Sm at the Ge position in alpha-germanium monosulfide was studied in r2SCAN+rVV10 with HSE06 band edges (remark: further charges may be stable; 4f levels left out), where its trap level E_t − E_v (+/0) equals 1.66 eV and its trap depth E_c − E_t (+/0) equals 0.03 eV.